Simulation summary

Q: What does MACE-MPA-0 (machine-learned potential) give for cubic Pb₂AlTaO₆ (Fm3̄m)?
A: The Voigt–Reuss–Hill shear modulus is 80.39 GPa, the E_VRH is 207.7 GPa, the second-order elastic constant C11 is 243.4 GPa, the second-order elastic constant C12 is 127.7 GPa, the second-order elastic constant C44 is 100.2 GPa and the ω_max(Γ) of the simulation cell is 765.5 cm^-1.